- monoclinic MnAs2 in C2/m, monoclinic: DFT-r2SCAN density 6.68 g/cm³, energy above competing phases 209 meV/atom, cohesive energy 3.08 eV/atom, states at Fermi level 0.33 per eV per atom
- Ba2BiIrO6 in R-3: DFT-PBE density 8.19 g/cm³, energy above competing phases 10 meV/atom, cohesive energy 4.95 eV/atom, states at Fermi level 0.44 per eV per atom
- cubic Ba2ScPaO6 in Fm-3m, cubic: DFT-r2SCAN density 6.85 g/cm³, energy above competing phases -57 meV/atom, cohesive energy 6.80 eV/atom
- orthorhombic Pd2HgGe in Cmcm, orthorhombic: DFT-r2SCAN density 11.99 g/cm³, energy above competing phases 112 meV/atom, cohesive energy 3.41 eV/atom, states at Fermi level 0.26 per eV per atom
- monoclinic YCuPdO4 in C2/c, monoclinic: DFT-PBE density 6.57 g/cm³, energy above competing phases -9 meV/atom, cohesive energy 5.06 eV/atom, states at Fermi level 0.44 per eV per atom
- tetragonal Cs10Cu5O8 in I4/m, tetragonal: DFT-r2SCAN density 4.07 g/cm³, energy above competing phases 142 meV/atom, cohesive energy 3.12 eV/atom
- monoclinic CuMgNi3O5 in C2/m, monoclinic: r2SCAN+rVV10 density 6.27 g/cm³, cohesive energy 4.95 eV/atom
- trigonal Th2PaO6 in P-3m1, trigonal: DFT-r2SCAN density 10.15 g/cm³, energy above competing phases 10 meV/atom, cohesive energy 7.99 eV/atom
- HPO3 in C2221: r2SCAN+D4 density 2.47 g/cm³ [lab value: HPO3 (phase not stated): density 2.17 g/cm³]
- natisite-type Li2TiSiO5: DFT-PBE density 3.00 g/cm³, energy above competing phases -10 meV/atom, cohesive energy 5.90 eV/atom
- orthorhombic RbPd4B2 in Cmmm, orthorhombic: r2SCAN+rVV10 density 6.97 g/cm³, cohesive energy 4.50 eV/atom, states at Fermi level 0.439 per eV per atom
- BaSnSi3O9 in P-6c2: DFT-r2SCAN density 4.12 g/cm³, energy above competing phases -28 meV/atom, cohesive energy 6.10 eV/atom
- monoclinic NaLi3N4 in Pm, monoclinic: DFT-r2SCAN density 2.11 g/cm³, energy above competing phases 25 meV/atom, cohesive energy 3.42 eV/atom, states at Fermi level 0.19 per eV per atom
- tetragonal NaH4BO4 in I4_1/a, tetragonal: r2SCAN+rVV10 density 2.19 g/cm³, energy above competing phases 7 meV/atom, cohesive energy 4.46 eV/atom [lab value: NaH4BO4 (triclinic, P-1): density 1.91 g/cm³ (specific gravity)]
- cubic YMnRh2 in Fm-3m, cubic: DFT-r2SCAN density 8.58 g/cm³, cohesive energy 5.18 eV/atom, states at Fermi level 0.454 per eV per atom
- tetragonal ScNbGa in I4/mmm, tetragonal: DFT-PBE density 5.93 g/cm³, energy above competing phases 2 meV/atom, cohesive energy 5.00 eV/atom, states at Fermi level 0.70 per eV per atom